DFT results

r²SCAN, quasi-harmonic to first order predicts that triclinic Ca₂PbZrO₆ (space group P-1) has a mean linear thermal expansion at 300 K by r2SCAN of 7.8 10⁻⁶/K, a mean linear thermal expansion from 300 to 1000 K by r2SCAN of 9.1 10⁻⁶/K, a mean Grüneisen parameter at 300 K by r2SCAN of 1.17 and a thermal pressure coefficient at 300 K by r2SCAN of 2.79 MPa/K.
r²SCAN, quasi-harmonic to first order predicts that Y3ReO7 (space group C2221) has a mean linear thermal expansion at 300 K by r2SCAN of 3.3 10⁻⁶/K, a mean linear thermal expansion from 300 to 1000 K by r2SCAN of 4.4 10⁻⁶/K, a mean Grüneisen parameter at 300 K by r2SCAN of 0.60 and a thermal pressure coefficient at 300 K by r2SCAN of 1.48 MPa/K.